Calculated properties

| formula | space group | system | theory | remark | result |
|---|---|---|---|---|---|
| BaPt2P3 | P21/c | temperature: 600 K | r²SCAN | - | κ_L 1.4 W/mK; k_L (no isotope scattering) 1.4 W/mK; lattice thermal conductivity at a crystallite size of 100 nm 1.1 W/mK; phonon thermal diffusivity 0.78 mm²/s; isochoric volumetric heat capacity 1.77 MJ/(m³ K); heat-capacity-weighted anharmonic linewidth (% of frequency) 3.5 |
| La5Si3O | I4/mcm | - | r²SCAN | has imaginary modes | largest imaginary phonon frequency -48 cm^-1; frequency of the highest phonon mode 344 cm^-1 |
| AlGeTe3 | P-31m | positive charge carriers (holes) | HSE06+SOC | - | Seebeck coefficient (1e+18 cm⁻³ doping, 300 K) 415 μV K⁻¹; Seebeck coefficient (1e+19 cm⁻³ doping, 300 K) 227 μV K⁻¹; Seebeck coefficient (1e+20 cm⁻³ doping, 300 K) 94 μV K⁻¹; Seebeck coefficient (1e+21 cm⁻³ doping, 300 K) 70 μV K⁻¹ |
| NaDyNiWO6 | P21 | temperature: 300 K | r2SCAN+U | - | a-axis κ_ph within one 100 nm crystallite 2.9 W/mK; phonon thermal conductivity in the b direction inside one 100 nm grain 3.1 W/mK; single-grain lattice thermal conductivity κ_l (c axis, 100 nm grain) 2.2 W/mK |
| Ag3TaSe2S2 | Cmm2 | - | r2SCAN+rVV10 and r2SCAN | - | elastic tensor component C11 36.5 GPa; elastic tensor component C12 25.9 GPa; elastic tensor component C13 10.4 GPa; elastic tensor component C22 41.0 GPa; elastic tensor component C23 11.6 GPa; elastic tensor component C33 52.6 GPa |
| Ga2HfF6 | P42/mnm | - | r²SCAN | - | mean atomic volume 19.0 Å^3/atom |
| BaZnTe2O7 | Ama2 | temperature: 300 K | r²SCAN | - | median mean free path of heat-carrying phonons 28 nm; median phonon group velocity (heat-carrying modes) 2.5 km s⁻¹; median heat-carrier lifetime 9.4 ps |
| AuInTe2 | I-42m | - | r²SCAN | signs depend on the cell's orientation | SHG tensor component d14 -63.2 pm/V |